{"formula": "Ge2Si3C5", "sg": "P3m1", "case": "+1.5% biaxial strain in the (0001) plane", "xc": "PBE", "cell volume per atom [Å³ per atom]": 11.5}
{"formula": "WMoO6", "sg": "P21/m", "xc": "rev-vdW-DF2", "formation energy [eV/atom]": -2.15}